Simulation summary

Task: estimate the HSE06 on r2SCAN geometries result for an O atom (bonded to 1 Ga and 2 Zn at 1.82 to 1.96 Å) in a-InGaZnO4 (cooling rate 3 K/ps) (pristine structure from quench run 1) (remark: such values missed their lab check; a learned potential made the glass).
Answer: quadrupole coupling C_Q of ¹⁷O -4.51 MHz